* trigonal Ba2ScTaS6 in P-3m1, #164: DFT-HSE06 theoretical energy gap 0.59 eV
* orthorhombic B2SO6 in Fdd2, #43: PBE0 theoretical energy gap 9.68 eV
* BaPbF6 in R-3m: DFT-HSE06 theoretical energy gap 5.52 eV
* monoclinic W2O3F6 in C2, #5: r2SCAN+U+rVV10 theoretical energy gap 3.90 eV
* trigonal Bi2S3 (bismuth sulfide) in P-3m1, #164: an optimally tuned hybrid with spin-orbit coupling theoretical energy gap 0.93 eV [expt.: Bi2S3 (Pnma): band gap = 1.27 eV]
* orthorhombic BaSrCo2O5 in Pmmm, #47: r2SCANh theoretical energy gap 1.74 eV
* LiSmS2 in P63mc: DFT-HSE06 (remark: 4f levels left out) theoretical energy gap 2.76 eV
* monoclinic HgMoO4 (mercury(II) molybdate) in C2/c, #15: r2SCANh theoretical energy gap 3.40 eV
* NaBaPO4 in P3m1: DFT-HSE06 theoretical energy gap 6.47 eV
* orthorhombic LiAlS2 (lithium aluminum disulfide) in Pna21, #33: DFT-r2SCAN theoretical energy gap 4.80 eV
* NaBO2 in R-3c: DFT-HSE06 theoretical energy gap 6.04 eV
* SrZnOS in I212121: r2SCANh theoretical energy gap 3.50 eV
* orthorhombic Tl2WO4 (thallium tungstate) in Fdd2, #43: DFT-PBE theoretical energy gap 3.15 eV
* CuIrS3 in Pmma: DFT-r2SCAN theoretical energy gap 0.00 eV
* alpha-Ca(BH4)2 in Fddd: DD-r2SCANH theoretical energy gap 8.44 eV
* tetragonal K2BeC4 in I-42d, #122: DFT-HSE06 theoretical energy gap 4.80 eV